{"compound": "HfRhSi2", "space_group": "Pnma", "method": "DFT (r2SCAN)", "mean Hf Bader volume [Å^3]": 13.3, "mean Rh Bader volume [Å^3]": 17.9, "mean Si Bader volume [Å^3]": 14.4}
{"compound": "La2CoMnO6", "space_group": "P21/c", "method": "r2SCAN+U", "mean La Bader volume [Å^3]": 17.3, "mean Co Bader volume [Å^3]": 8.3, "mean Mn Bader volume [Å^3]": 6.6, "mean O Bader volume [Å^3]": 11.5}
{"compound": "K3PaNb2O9", "space_group": "P-3m1", "method": "DFT (r2SCAN)", "mean K Bader volume [Å^3]": 16.7, "mean Pa Bader volume [Å^3]": 15.3, "mean Nb Bader volume [Å^3]": 9.0, "mean O Bader volume [Å^3]": 14.0}
{"compound": "AlInCa", "space_group": "Pnma", "method": "DFT (r2SCAN)", "mean Ca Bader volume [Å^3]": 15.4, "mean In Bader volume [Å^3]": 36.1, "mean Al Bader volume [Å^3]": 22.8}
{"compound": "AlCo6Sc5", "space_group": "Cmmm", "method": "DFT (r2SCAN)", "mean Sc Bader volume [Å^3]": 10.4, "mean Co Bader volume [Å^3]": 19.2, "mean Al Bader volume [Å^3]": 9.7}
{"compound": "Au3SiBi", "space_group": "Pmn2_1", "method": "DFT (r2SCAN)", "mean Au Bader volume [Å^3]": 23.6, "mean Si Bader volume [Å^3]": 12.7, "mean Bi Bader volume [Å^3]": 25.1}
{"compound": "Sr2NiGe3", "space_group": "Pmm2", "method": "DFT (r2SCAN)", "mean Sr Bader volume [Å^3]": 19.8, "mean Ni Bader volume [Å^3]": 20.7, "mean Ge Bader volume [Å^3]": 27.1}
{"compound": "Sn5Ba3", "space_group": "Fdd2", "method": "DFT (r2SCAN)", "mean Ba Bader volume [Å^3]": 31.2, "mean Sn Bader volume [Å^3]": 42.0}
{"compound": "Rh2Ti3Hf", "space_group": "P4mm", "method": "DFT (r2SCAN)", "mean Hf Bader volume [Å^3]": 17.4, "mean Ti Bader volume [Å^3]": 11.9, "mean Rh Bader volume [Å^3]": 21.3}
{"compound": "ZnBaSbF7", "space_group": "P2_1/c", "method": "DFT (r2SCAN)", "mean Ba Bader volume [Å^3]": 24.6, "mean Zn Bader volume [Å^3]": 8.9, "mean Sb Bader volume [Å^3]": 15.9, "mean F Bader volume [Å^3]": 13.9}
{"compound": "Ti3La2BaO10", "space_group": "P2_1/m", "method": "DFT (r2SCAN)", "mean Ba Bader volume [Å^3]": 25.1, "mean La Bader volume [Å^3]": 17.1, "mean Ti Bader volume [Å^3]": 6.9, "mean O Bader volume [Å^3]": 13.3}
{"compound": "Cr2CoRh", "space_group": "I4/mmm", "method": "DFT (r2SCAN)", "mean Cr Bader volume [Å^3]": 10.9, "mean Co Bader volume [Å^3]": 12.5, "mean Rh Bader volume [Å^3]": 17.3}
{"compound": "HfPdTe2", "space_group": "P2_1/c", "method": "r2SCAN+rVV10", "mean Pd Bader volume [Å^3]": 19.4, "mean Hf Bader volume [Å^3]": 14.3, "mean Te Bader volume [Å^3]": 36.9}
{"compound": "AlGaTi", "space_group": "I4_1/amd", "method": "DFT (r2SCAN)", "mean Ti Bader volume [Å^3]": 11.8, "mean Ga Bader volume [Å^3]": 18.4, "mean Al Bader volume [Å^3]": 16.5}
{"compound": "CaN4H16B2", "space_group": "C2/m", "method": "r2SCAN+rVV10", "mean Ca Bader volume [Å^3]": 12.6, "mean B Bader volume [Å^3]": 3.9, "mean N Bader volume [Å^3]": 13.4, "mean H Bader volume [Å^3]": 6.6}
{"compound": "TlCsGeTe3", "space_group": "P-1", "method": "r2SCAN+rVV10", "mean Cs Bader volume [Å^3]": 39.2, "mean Tl Bader volume [Å^3]": 34.8, "mean Ge Bader volume [Å^3]": 20.1, "mean Te Bader volume [Å^3]": 46.2}
{"compound": "La6PSe5", "space_group": "C2/m", "method": "r2SCAN+rVV10", "mean La Bader volume [Å^3]": 23.3, "mean P Bader volume [Å^3]": 32.0, "mean Se Bader volume [Å^3]": 32.9}
{"compound": "AlNi4Mg3Y16", "space_group": "R3m", "method": "DFT (r2SCAN)", "mean Y Bader volume [Å^3]": 23.1, "mean Mg Bader volume [Å^3]": 27.4, "mean Ni Bader volume [Å^3]": 32.5, "mean Al Bader volume [Å^3]": 48.0}
{"compound": "ReTl2Br4Cl2", "space_group": "C2/m", "method": "r2SCAN+rVV10", "mean Tl Bader volume [Å^3]": 30.1, "mean Re Bader volume [Å^3]": 14.2, "mean Br Bader volume [Å^3]": 31.6, "mean Cl Bader volume [Å^3]": 27.3}
{"compound": "Al5Co2Ba", "space_group": "Immm", "method": "DFT (r2SCAN)", "mean Ba Bader volume [Å^3]": 26.3, "mean Co Bader volume [Å^3]": 31.1, "mean Al Bader volume [Å^3]": 12.3}
{"compound": "Ga2AuCa", "space_group": "Cmcm", "method": "DFT (r2SCAN)", "mean Ca Bader volume [Å^3]": 13.4, "mean Au Bader volume [Å^3]": 26.5, "mean Ga Bader volume [Å^3]": 19.1}
{"compound": "ZrNi2Si", "space_group": "P6_3/mmc", "method": "DFT (r2SCAN)", "mean Ni Bader volume [Å^3]": 13.7, "mean Zr Bader volume [Å^3]": 12.9, "mean Si Bader volume [Å^3]": 14.5}
{"compound": "Ga2ZnS4", "space_group": "P-42m", "method": "DFT (r2SCAN)", "mean Zn Bader volume [Å^3]": 13.1, "mean Ga Bader volume [Å^3]": 12.5, "mean S Bader volume [Å^3]": 26.8}
{"compound": "SrAs3F15", "space_group": "P2_12_12_1", "method": "DFT (r2SCAN)", "mean Sr Bader volume [Å^3]": 16.6, "mean As Bader volume [Å^3]": 9.3, "mean F Bader volume [Å^3]": 15.5}
{"compound": "ZnKSb", "space_group": "P6_3/mmc", "method": "r2SCAN+rVV10", "mean K Bader volume [Å^3]": 22.6, "mean Zn Bader volume [Å^3]": 22.9, "mean Sb Bader volume [Å^3]": 45.8}
{"compound": "Ni5Ge", "space_group": "Cmmm", "method": "DFT (r2SCAN)", "mean Ni Bader volume [Å^3]": 10.6, "mean Ge Bader volume [Å^3]": 12.3}
{"compound": "PtRh3Si2", "space_group": "Pmc2_1", "method": "DFT (r2SCAN)", "mean Rh Bader volume [Å^3]": 15.2, "mean Pt Bader volume [Å^3]": 17.3, "mean Si Bader volume [Å^3]": 9.0}
{"compound": "Sn3NiSr", "space_group": "I4mm", "method": "DFT (r2SCAN)", "mean Sr Bader volume [Å^3]": 20.0, "mean Ni Bader volume [Å^3]": 17.8, "mean Sn Bader volume [Å^3]": 28.3}
{"compound": "FePd2Pt", "space_group": "P4/mmm", "method": "DFT (r2SCAN)", "mean Fe Bader volume [Å^3]": 10.7, "mean Pd Bader volume [Å^3]": 15.2, "mean Pt Bader volume [Å^3]": 16.7}
{"compound": "PtZr5", "space_group": "P4/mmm", "method": "DFT (r2SCAN)", "mean Zr Bader volume [Å^3]": 20.7, "mean Pt Bader volume [Å^3]": 25.1}
{"compound": "TaVMn2", "space_group": "P4/mmm", "method": "DFT (r2SCAN)", "mean Ta Bader volume [Å^3]": 14.1, "mean V Bader volume [Å^3]": 10.2, "mean Mn Bader volume [Å^3]": 13.7}
{"compound": "KRbSi2O5", "space_group": "P2_1/c", "method": "DFT (r2SCAN)", "mean Rb Bader volume [Å^3]": 28.1, "mean K Bader volume [Å^3]": 19.5, "mean Si Bader volume [Å^3]": 2.8, "mean O Bader volume [Å^3]": 18.3}